DFT results

Compound  Symmetry  Method  Result
Sc4SbSe2  Cmcm  r²SCAN  modulus of rigidity 35.0 GPa; Young's modulus of elasticity 91.8 GPa; transverse contraction ratio 0.31; D_calc 4.90 g/cm³; bulk modulus B 81.0 GPa; A^U 0.65
SrPtAuSn2  P4/nmm  r²SCAN  R(450 nm) 55 %; R(550 nm) 62 %; R(633 nm) 64 %; R(650 nm) 63 %
tetragonal Mn2ZrF8  I-4, #82  r2SCAN+U  electron effective mass for density of states calculations 13 mₑ; effective DOS Nc (T = 300 K) 1.2e+21 cm^-3; splitting between the lowest CB and the next like-spin CB 0.03 eV; mh* 10 mₑ; effective hole mass for density of states calculations 27 mₑ; valence-band effective DOS at 300 K 3.6e+21 cm^-3
monoclinic AgTa2O6  C2/m, #12  r²SCAN  energy separation to the next valence band of the same spin 0.20 eV
AgAu2SnTe4  I-42m  r2SCAN+rVV10  single-crystal elastic constant C11 62.8 GPa; single-crystal elastic constant C12 50.0 GPa; single-crystal elastic constant C13 50.5 GPa; single-crystal elastic constant C33 64.3 GPa; single-crystal elastic constant C44 17.4 GPa; single-crystal elastic constant C66 17.0 GPa
monoclinic AgAs2  P2_1/c, #14  r²SCAN  electron effective mass for density of states calculations 0.65 mₑ; effective DOS Nc (T = 300 K) 1.3e+19 cm^-3; splitting between the lowest and second-lowest conduction bands 0.05 eV; mh* 0.43 mₑ; effective hole mass for density of states calculations 0.55 mₑ; valence-band effective DOS at 300 K 1e+19 cm^-3
orthorhombic ScNi6Zn6  Immm, #71  r²SCAN  R(450 nm) 54 %; R(550 nm) 59 %; R(633 nm) 66 %; R(650 nm) 67 %
ScAu2Zn  P4/mmm  r²SCAN  interband contribution to ε2 at 3 eV 12; interband contribution to ε2 at 5 eV 8.5